RbTi2(PO4)3 (space group P213) by r²SCAN -> computed band gap 3.22 eV
monoclinic GeTa2O6 (space group Cc) by r²SCAN+rVV10 -> volume 12.5 Å³/atom